At the rev-vdW-DF2 level, CHCHCCCHCHCCH* on Rh(100) shows a shortest interfacial C–Rh bond, adsorbate C to surface Rh of 1.99 Å and a length of the longest C-C bond within the adsorbed species of 1.46 Å.